Calculated properties

DFT (PBEsol) gives a neutral Zn vacancy (11-fold site) in Ir2AuZn4 (Cmmm) (28-atom cell) a DOS within ~0.4 eV of E_F of 0.389 states/eV per atom.
r2SCAN meta-GGA predicts that hexagonal Co3Si2 (P-6m2, no. 187) has a DOS within ~0.4 eV of E_F of 0.743 states/eV per atom, a spin polarization near E_F of -37.39 % and a maximum atom-resolved spin moment of 1.093 μ_B.
DFT (PBEsol) gives the neutral Al self-interstitial (Al_i) in monoclinic ordered SrPtGa0.5Al0.5 (C2/c, no. 15) (calculated in a cell of 24 atoms) a DOS within ~0.4 eV of E_F of 0.552 states/eV per atom.
r2SCAN+SOC predicts that orthorhombic Sn4PtIrCaSr (Amm2, no. 38) has a DOS within ~0.4 eV of E_F of 0.358 states/eV per atom.
r2SCAN+SOC gives a neutral Pt-on-Cu antisite defect (Pt_Cu) in tetragonal AlCuPt2 (I4/mmm, no. 139) (calculated in a cell of 32 atoms) a DOS within ~0.4 eV of E_F of 0.276 states/eV per atom.
DFT-LDA gives a neutral Mg vacancy (site 2 of 5) in Mg15Si (P-6m2) (48-atom cell) a DOS within ~0.4 eV of E_F of 0.404 states/eV per atom.
r2SCAN+SOC gives I substituting for Te (site 1 of 3) in Ba2AlTe4 (P21/m) (1 in 16) (remark: doubtful) a DOS within ~0.4 eV of E_F of 0.123 states/eV per atom.
HSE06 hybrid DFT predicts that an Ag-for-Zn substitution (Ag_Zn) in rhombohedral ZnPdIr2Sc4 (R-3m, no. 166) (substituted fraction x = 1/4) has a DOS within ~0.4 eV of E_F of 0.404 states/eV per atom.
vdW-DF2 gives a neutral Ga vacancy defect (v_Ga) (site 1 of 4) in tetragonal ordered MgGa4.5Al0.5 (P4/mmm, no. 123) (calculated in a cell of 24 atoms) a DOS within ~0.4 eV of E_F of 0.394 states/eV per atom.
DFT-LDA predicts that a neutral In vacancy in Y6PtIn2 (P-62m) (27-atom cell) has a DOS within ~0.4 eV of E_F of 1.432 states/eV per atom.
HSE06 hybrid DFT gives hexagonal SnNb4C2P (P-6m2, no. 187) a DOS within ~0.4 eV of E_F of 0.356 states/eV per atom.
HSE06 hybrid DFT predicts that a neutral N interstitial in Sr2Ca6IrPd (Fm-3m) (40-atom cell) has a DOS within ~0.4 eV of E_F of 0.576 states/eV per atom.
r2SCAN+SOC gives a Te-for-P substitution (Te_P) (site 2 of 3) in monoclinic In6N2P3Sb (Pm, no. 6) (substituted fraction x = 1/6) a DOS within ~0.4 eV of E_F of 0.141 states/eV per atom.
r2SCAN+SOC predicts that rhombohedral In4Ni2Mg (R-3m, no. 166) has a DOS within ~0.4 eV of E_F of 0.466 states/eV per atom.
HSEsol gives SrCaPd4In2 (P-6m2) a DOS within ~0.4 eV of E_F of 0.396 states/eV per atom.
WC gives P substituting for C in Sc3InC (R-3m) (1 in 7) a DOS within ~0.4 eV of E_F of 0.333 states/eV per atom.
DFT (PBEsol) gives a neutral Pd vacancy defect (v_Pd) (next to 2 Hf, 4 Pd and 6 Zn) in orthorhombic Zn5Pd6Hf (Cmmm, no. 65) (calculated in a cell of 36 atoms) a DOS within ~0.4 eV of E_F of 0.346 states/eV per atom.
DFT-LDA predicts that rhombohedral AuPd2RhBa6 (R3, no. 146) has a DOS within ~0.4 eV of E_F of 0.618 states/eV per atom.
HSE06+D3(BJ) predicts that a neutral Zr-on-Pt antisite defect (Zr_Pt) (next to 3 Se and 3 Te) in trigonal Pt2ZrSe4Te2 (P3m1, no. 156) (calculated in a cell of 36 atoms) has a DOS within ~0.4 eV of E_F of 0.121 states/eV per atom.
r2SCAN meta-GGA predicts that a Zr-for-Al substitution (Zr_Al) (site 2 of 2) in D022 Al3V (I4/mmm, no. 139) (Zr doping level: 16.7%) has a DOS within ~0.4 eV of E_F of 0.523 states/eV per atom.
r2SCAN+D3(BJ) gives a neutral Sb-on-Se antisite defect (Sb_Se) in triclinic Sb6S2Se2Te5 (P-1, no. 2) (calculated in a cell of 30 atoms) a DOS within ~0.4 eV of E_F of 0.281 states/eV per atom.
v2-sregTM gives δ-Ni2Al3 a DOS within ~0.4 eV of E_F of 0.289 states/eV per atom.
BEEF-vdW gives LaRh2Zn3 (P6/mmm) a DOS within ~0.4 eV of E_F of 0.521 states/eV per atom.
DFT (PBEsol) predicts that tetragonal PtTi10Sb5 (I422, no. 97) has a DOS within ~0.4 eV of E_F of 0.936 states/eV per atom.
DFT (PBEsol) predicts that a Pb-for-Ga substitution (Pb_Ga) in orthorhombic GaSr4Si3 (Pmm2, no. 25) (substituted fraction x = 1/4) (remark: doubtful: the average over energy may be far from the value at the Fermi level itself, and can even change the other way) has a DOS within ~0.4 eV of E_F of 0.425 states/eV per atom.
DFT-LDA predicts that the neutral Sc self-interstitial (Sc_i) in tetragonal Sc2YMgO (P4/mmm, no. 123) (calculated in a cell of 30 atoms) has a DOS within ~0.4 eV of E_F of 0.835 states/eV per atom.
MS1 predicts that an Ir-for-Co substitution (Ir_Co) in monoclinic Al4AgNiCo2 (C2/m, no. 12) (substituted fraction x = 1/8) has a DOS within ~0.4 eV of E_F of 0.420 states/eV per atom.
MN12-SX gives cubic BiNiAu (F-43m, no. 216) a DOS within ~0.4 eV of E_F of 0.339 states/eV per atom.
DFT (PBEsol) predicts that monoclinic In2Zn3Ba2 (C2/m, no. 12) has a DOS within ~0.4 eV of E_F of 0.732 states/eV per atom.
HSE06 hybrid DFT predicts that P substituting for Se in TaPtSe2Te2 (P-3m1) (1 in 8) has a DOS within ~0.4 eV of E_F of 0.306 states/eV per atom.
rVV10 predicts that 1T-PtSe2 has a DOS within ~0.4 eV of E_F of 0.300 states/eV per atom.
SCAN+rVV10 gives a Sb-for-Sn substitution (Sb_Sn) in rhombohedral Sn2Pd4ScY (R-3m, no. 166) (substituted fraction x = 1/8) a DOS within ~0.4 eV of E_F of 0.448 states/eV per atom.